DFT results

Within BLYP, a nanosheet of Hf3VSSe7 is found to have a workfunction of 5.26 eV.

Within GGA-PBEsol, a nanosheet of HfTe5 is found to have a workfunction of 4.44 eV.

Within r2SCAN meta-GGA, a nanosheet of ZrHfSe3Te is found to have a workfunction of 5.04 eV.

A nanosheet of C (+0.8% biaxial strain in its plane) was studied in GGA-PBEsol (remark: doubtful), where its workfunction equals 4.38 eV.

A nanosheet of Hf2V2S3Se5 was studied in GGA-PBEsol, where its workfunction equals 5.39 eV.

A sheet of WSe2 (+2.4% biaxial strain in its plane) was studied in r2SCAN meta-GGA, where its workfunction equals 5.35 eV.

A sheet of CuSe was studied in r2SCAN meta-GGA, where its workfunction equals 5.90 eV.

A nanosheet of ZrSeTe was studied in GGA-PBE (remark: doubtful), where its workfunction equals 4.87 eV.

Within r2SCAN meta-GGA, a nanosheet of TiSSe is found to have a workfunction of 5.49 eV.

Within HSE03, a nanosheet of ZrSnSSe3 (+1.2% uniaxial strain along a shortest lattice vector) (remark: doubtful: the run may have ended in a false, metastable or unconverged electronic or spin state) is found to have a workfunction of 6.36 eV.

Within GGA-PBEsol, a sheet of NiOCl is found to have a workfunction of 5.82 eV.

Within GGA-PBE, a nanosheet of NbMoSe2Te2 (+1.5% biaxial strain in its plane) (remark: doubtful) is found to have a workfunction of 4.94 eV.

A nanosheet of IrO2 (+1% biaxial strain in its plane) was studied in r2SCAN meta-GGA, where its workfunction equals 6.67 eV.

A nanosheet of CoTe was studied in DFT-LDA, where its workfunction equals 4.33 eV.

A nanosheet of TaWSe4 was studied in PW91, where its workfunction equals 5.30 eV.

A nanosheet of ZnAl2Se4 (on the lattice of ZnAl2S4) was studied in WC (remark: doubtful), where its workfunction equals 2.93 eV.

A nanosheet of Zr2S3Se (on the lattice of Mo2S3Se) was studied in DFT-LDA (remark: doubtful), where its workfunction equals 5.74 eV.

A sheet of WMo2ReSe8 (on the lattice of WMo2ReS8) was studied in GGA-PBE, where its workfunction equals 3.91 eV.

Within r2SCAN meta-GGA, a sheet of VCl3 (remark: not the ground state; doubtful: the run may have ended in a false, metastable or unconverged electronic or spin state) is found to have a workfunction of 6.45 eV.

Within r2SCAN meta-GGA, a nanosheet of NbSSe (+0.75% uniaxial strain in its plane, at right angles to a shortest lattice vector) (remark: doubtful) is found to have a workfunction of 5.81 eV.

A nanosheet of SnZr2TeS2Se3 was studied in HSE06 hybrid DFT (remark: doubtful: this k-mesh is coarse for a metal), where its workfunction equals 5.35 eV.

A nanosheet of HfBiCl (+2% biaxial strain in its plane) was studied in PW91 (remark: doubtful), where its workfunction equals 3.88 eV.

Within GGA-PBE, a sheet of HfSTe (remark: doubtful) is found to have a workfunction of 4.66 eV.

A nanosheet of Ge was studied in GGA-PBEsol, where its workfunction equals 4.62 eV.